Computed values

δ-TiH2 (Fm-3m), (111) surface, 10.1 Å film / DFT (r2SCAN) / workfunction: 4.1 eV